[PBEsol0] InScGaAl2N5 (space group Cm, #8): computed bandgap energy = 3.98 eV
[HSE06] Zr6Al2P (space group P-62m, #189): computed bandgap energy = 0.00 eV